Computed values

We ran PBEsol on the (010) Al3PAs2 surface (Cc, No. 9) (film thickness 11.9 Å) and found that its computed smallest direct gap is 1.353 eV.